DFT results

tetragonal BaTi₂Sb₂S (space group P4/mmm) ([001] axis strained uniaxially by +1.6%) was studied in GGA-PBE, where its density of states within about 0.2 eV of the Fermi energy equals 0.900 states/eV per atom, its spin polarization near EF equals 28.39 % and its maximum local spin moment equals 0.511 μ_B.
cubic VN was studied in r²SCAN, where its density of states within about 0.2 eV of the Fermi energy equals 0.816 states/eV per atom and its avg. Fermi velocity vF equals 4.517 10⁵ m/s.
Within GGA-PBE, MgSn2CdS4 (space group Cmmm) (at 6 GPa) is found to have a density of states within about 0.2 eV of the Fermi energy of 0.156 states/eV per atom.
orthorhombic Pb₂GeSi₅ (space group Cmm2) ([001] axis strained uniaxially by +1.6%) was studied in GGA-PBEsol (remark: doubtful), where its density of states within about 0.2 eV of the Fermi energy equals 0.087 states/eV per atom.
Within PBE+rVV10L, CsCl-type LaHg (space group Pm-3m) is found to have a density of states within about 0.2 eV of the Fermi energy of 1.416 states/eV per atom and an avg. Fermi velocity vF of 3.299 10⁵ m/s.
rhombohedral Ca₂N (space group R-3m) was studied in LDA, where its density of states within about 0.2 eV of the Fermi energy equals 0.305 states/eV per atom and its avg. Fermi velocity vF equals 4.543 10⁵ m/s.
tetragonal TiAl₃ (space group I4/mmm) (same cell size and shape as CuAl₃) was studied in PBE+SOC, where its density of states within about 0.2 eV of the Fermi energy equals 0.648 states/eV per atom and its avg. Fermi velocity vF equals 3.354 10⁵ m/s.
A two-dimensional (2D) nanosheet of NiO (biaxial strain ε∥ = -1%) was studied in GGA-PBE, where its density of states within about 0.2 eV of the Fermi energy equals 0.711 states/eV per atom, its spin polarization near EF equals -41.19 %, its maximum local spin moment equals 0.838 μ_B, its E_strain equals 5.102 meV per atom and its average in-plane stress (tensile positive) equals -2.144 N/m.
Within LAK, TiWAgCu (space group P4mm) is found to have a density of states within about 0.2 eV of the Fermi energy of 0.926 states/eV per atom and an avg. Fermi velocity vF of 2.811 10⁵ m/s.
Within GGA-PBEsol, tetragonal FePtCo₆ (space group P4/mmm) (shear strain of +3.6% between the [001] and [100] directions) is found to have a density of states within about 0.2 eV of the Fermi energy of 1.182 states/eV per atom, a spin polarization near EF of -60.18 %, a maximum local spin moment of 2.539 μ_B, an E_strain of 6.672 meV per atom and a shearing stress (τ) of 5.313 GPa.
Within GGA-PBEsol, trigonal CSi₃ (space group P3m1) is found to have a density of states within about 0.2 eV of the Fermi energy of 0.247 states/eV per atom and an avg. Fermi velocity vF of 5.553 10⁵ m/s.
tetragonal Ta₃Ga₂ (space group P4/mbm) was studied in PW91, where its density of states within about 0.2 eV of the Fermi energy equals 0.326 states/eV per atom.